First-principles data

At the AM05 level, Lu2SSe2 (Immm) (+1% uniaxial strain along [001]) shows a calculated minimum direct band gap of 1.357 eV.
At the DFT-HSE06 level, Ba3V2O8 (R-3m) (-1% uniaxial strain along [1-100]) shows a calculated band gap Eg of 5.3 eV. When unstrained Ba3V2O8 (rhombohedral, R-3m) is measured, the optical gap is 4.0 eV (fundamental absorption boundary, optical absorption).
At the DFT-r2SCAN level, Ti₃NbRu₃Co (P4mm) shows a DOS within ~0.2 eV of EF of 0.366 states/eV per atom, a spin polarization P close to the Fermi level of 26.90 %, a VRH shear modulus G of 101.1 GPa, an aggregate Young's modulus Y (VRH) of 262.5 GPa, an elastic constant C11 of 386.3 GPa and an elastic constant C12 of 118.0 GPa.
At the DFT-PBEsol level, Cs2Rh2NiS4 (Cmcm) shows a DOS within ~0.4 eV of EF of 0.542 states/eV per atom, a spin polarization P close to the Fermi level of -0.61 %, a maximum local spin moment of 0.160 Bohr magnetons and a configurational energy (Fmmm ordering taken as zero) of -6.540 meV per atom.
At the DFT (LDA) level, Nb4Pd3 (P6/mmm) shows a formation energy of -0.2 eV per atom.
According to DFT-PBEsol, HfGe (Immm) has a bulk modulus B0 of 129 GPa.
At the r2SCAN-L level, Na₂CuSnCl₆ (R3) (under an applied pressure of 2 GPa) shows a calculated band gap Eg of 0.0 eV.
According to DFT-PBEsol, pyrite-type GeN₂ ((001) in-plane biaxial strain of -0.5%) has a conduction-band effective mass of 0.51 m0.
According to DFT-r2SCAN, Rb₂NbBr₂I₄ (C2/m) (uniaxial strain ε = +1.5% along [100]) has a V/N of 39 Å³ per atom.
According to DFT-HSE06, ordered Ba₀.₅Sr₀.₅S₀.₅Te₀.₅ (R3m) has a bulk modulus B0 of 38 GPa.
According to DFT-PBEsol, CsRbCdNiF₆ (F-43m) (AFM, alternating (001) planes) has a maximum local spin moment of 1.653 Bohr magnetons and an energy with respect to the ferromagnetically initialized state of -16.23 meV per Ni atom.
At the LDA (VWN) level, FeCoGa (I4mm) shows a total magnetic moment per atom of 1.1 μ_B/atom.
According to DFT-r2SCAN, Au₇Ni₂ (P-31m) (uniaxial strain ε = -0.5% along [1-100]) has a V/N of 16 Å³ per atom.
At the rev-vdW-DF2 level, C₁₂H₁₂Cl₄AuN₂ (P-1) (remark: doubtful: a missing or small moment may come from starting with too little spin, or none) shows a DOS within ~0.4 eV of EF of 0.136 states/eV per atom.
According to MS-B86bl, ZrVS₄ (P-3m1) (remark: doubtful: it includes the strain energy of another functional's geometry) has a formation energy of -1.1 eV per atom.
At the PBEsol+DMFT level, lithium niobite (P6₃/mmc) (uniaxial strain ε = -3% along [1-100]) shows a calculated band gap Eg of 1.7 eV.
According to DFT-HSE06, bismuth orthoniobate (P2/c) has a formation energy of -2.2 eV per atom.
According to MACE-MPA-0 (machine-learned potential), ErMoN2 (R-3m) (remark: not the ground state) has a VRH shear modulus G of 107.0 GPa, an aggregate Young's modulus Y (VRH) of 273.3 GPa, an elastic constant C11 of 336.8 GPa, an elastic constant C12 of 136.8 GPa, an elastic constant C13 of 140.2 GPa and an elastic constant C33 of 331.6 GPa.
At the mTASK level, Ag2CuF4 (Cmce) shows a maximum local spin moment of 0.747 Bohr magnetons.
According to DFT-PBEsol, ordered Cs₁.₅Rb₀.₂₅K₀.₂₅HgP (Cm) has a crystallographic density Dx of 4.169 g/cm³, an average nearest-neighbor distance ⟨dNN⟩ of 2.940 Å, a lattice constant a of 10.85 Å, a cell parameter along the b axis of 16.40 Å, a cell length c of 8.883 Å and a ∠(a, c) of the conventional cell of 111.3 deg.
At the PET-OMat-S (machine-learned potential) level, TiV₃Co₄Si₄ (Pm) shows a formation energy of -0.6 eV per atom.
At the DFT-HSE06 level, OsF₂I₂ (Cmmm) (remark: doubtful: the result may have an error that comes from the set-up or the analysis) shows a maximum local spin moment of 1.151 Bohr magnetons.
According to mBJ, ZrTiGe2O8 (I-4) (+1.2% biaxial strain in the (001) plane) (remark: doubtful) has a conduction-band effective mass of 4.79 m0.
According to DFT-r2SCAN, Sc₃Cu₂Si₄ (C2/m) has a lattice constant a of 9.892 Å, a cell parameter along the b axis of 3.970 Å, a cell length c of 7.670 Å, a crystallographic density Dx of 4.337 g/cm³, an average nearest-neighbor distance ⟨dNN⟩ of 2.464 Å and a ∠(a, c) of the conventional cell of 107.9 deg.
According to PBEsol+SOC, AgMnS₂ (P6₃/mmc) (in the AgNiS₂ lattice) has a maximum local spin moment of 2.009 Bohr magnetons and a largest magnitude of the atomic orbital moment μL of 0.009 Bohr magnetons.
At the DFT (LDA) level, Na₅InF₈ (R-3m) shows a V/N of 14 Å³ per atom.
At the DFT-r2SCAN level, CaMgTi₄O₁₀ (Amm2) shows a calculated band gap Eg of 3.2 eV.
According to revTPSS, Sc₄BAs₂ (I4/mmm) has a V/N of 19 Å³ per atom.
At the rVV10 level, C₃H₂₀N₄S₁₀ (Fmm2) (remark: without LO-TO splitting) shows a maximum zone-center phonon frequency (no LO-TO splitting) of 3082 1/cm.
At the DFT-HSE06 level, Mg₂NiCd (Fm-3m) shows a V/N of 17 Å³ per atom.
According to DFT-PBEsol, Mo5Ru3Ni2 (Cm) has a V/N of 14 Å³ per atom.
According to DFT-PBEsol, LaCoAs₂ (P4/nmm) has a V/N of 19 Å³ per atom.